Simulation summary

According to HSEsol, gadolinium tin nitride (GdSnN) (P4/nmm, tetragonal) has a net spin moment of 2.19 μB per atom. According to AM05, MnGa2S2O2 (C2, monoclinic) (remark: not the ground state) has a net spin moment of 0.71 μB per atom.